DFT results

Formula & Space group & System & Method & Result \\
\hline
zirconium tin nitride Zr5Sn3N & #193 & (10-10) surface & r2SCAN & work function 4.21 eV \\
SrAl2Se4 & Cccm & - & r2SCAN & volume 27.1 Å³/atom \\
Ni13Pd2 & P-1 & interstitial Al & r2SCAN & binding energy of one added Al atom 0.63 eV; voltage for one added Al atom 0.21 V; volume that one added Al atom takes up 15.3 Å³; change of the cell's net moment with one Al atom added -1.44 μB \\
ScIn17Al6O36 & P1 & - & r2SCAN & density 6.43 g/cm³; energy above competing phases 26 meV/atom; cohesive energy 5.07 eV/atom \\